Calculated properties

Within HSE06 on r²SCAN geometries, an In atom (neighbours O at 2.12, 2.14, 2.16, 2.19, 2.27 and 2.34 Å; nearest metal Zn at 2.89 Å; 4.63 Å from the defect) at an O vacancy with one H 3.0 Å away (charge 0; as H on metal; the missing O was bonded to 1 In, 1 Ga and 1 Zn; the metals nearest to the vacant site are Zn at 1.7 Å, In at 2.1 Å, Ga at 2.5 Å, Zn at 3.2 Å and Zn at 3.5 Å) in amorphous InGaZnO4 generated with a cooling rate of 270 K/ps (remark: a learned potential made the glass; this form is never the stable one in HSE06) is found to have a s-orbital spin population in the atom's PAW sphere of 0.002 electrons, an atomic p spin population (PAW sphere) of 0.000 electrons and an on-site d spin population (PAW sphere) of 0.000 electrons.
Within HSE06 on r²SCAN geometries, an In atom (neighbours O at 2.09, 2.14, 2.15, 2.25 and 2.33 Å; nearest metal Zn at 3.09 Å; 2.21 Å from the defect) at an O vacancy with one H 3.1 Å away (charge 0; as H on metal; the missing O was bonded to 3 In and 1 Zn; the metals nearest to the vacant site are In at 1.8 Å, In at 2.2 Å, In at 2.2 Å, In at 3.4 Å and In at 3.5 Å) in amorphous In-Zn oxide (In:Zn = 2:1) (remark: a learned potential made the glass; the structure isn't a minimum in HSE06; this form is never the stable one in HSE06) is found to have a s-orbital spin population in the atom's PAW sphere of 0.007 electrons, an atomic p spin population (PAW sphere) of 0.006 electrons and an on-site d spin population (PAW sphere) of 0.004 electrons.
A Ga atom (neighbours O at 1.86, 1.90, 1.92, 1.97 and 1.99 Å; nearest metal Ga at 2.95 Å; 3.68 Å from the defect) at an O vacancy holding one H (charge 0; as H on metal; the missing O was bonded to 3 Ga; nearest metals Ga at 1.9 Å, Ga at 2.2 Å, Ga at 2.3 Å, Ga at 3.0 Å and Ga at 3.5 Å) in amorphous Ga2O3 was studied in DFT-r2SCAN (remark: a learned potential made the glass; this form is never the stable one in HSE06), where its s-orbital spin population in the atom's PAW sphere equals 0.002 electrons, its atomic p spin population (PAW sphere) equals 0.002 electrons and its on-site d spin population (PAW sphere) equals 0.001 electrons.